DFT results

compound; symmetry; system; functional; density of states within about 0.2 eV of the Fermi energy [states/eV per atom]
MnBGe; P21/m; on the lattice of MnBSi; optPBE-vdW; 0.194